Crystal & Space group & System & Functional & Remark & Result \\
\hline
monoclinic hafnium oxide & P2_1/c, monoclinic & Mg at the Hf position, spin-polarized, total moment 0 μB at charge state 0 and 1 μB at charge state -1 & HISS & one charge is never the lowest (negative U); one vibration describes it poorly; from an extrapolated curve; such values missed their lab check & Huang–Rhys factor S for relaxation in charge state 0 from the geometry of charge state -1 40 \\
alpha-quartz silica & P3_221, trigonal & As at the O position, spin-polarized, total moment 0 μB at charge state +3 and 1 μB at charge state +2 & DD-r²SCAN & it has rearranged away from the named sites; a lower electronic state was found; an unsure charge correction; one vibration describes it poorly; a lower state was found; such values missed their lab check & Huang–Rhys factor S for relaxation in charge state +3 from the geometry of charge state +2 52; 1D effective phonon energy ħΩ, charge +3, +3/+2 CCD 31 meV; Huang–Rhys factor S for relaxation in charge state +2 from the geometry of charge state +3 110; 1D effective phonon energy ħΩ, charge +2, +3/+2 CCD 19 meV; luminescence band width at 0 K for capture of an electron by the defect with charge +3 0.61 eV; full width at half maximum of the emission band at 0 K for hole capture at charge +2 0.53 eV \\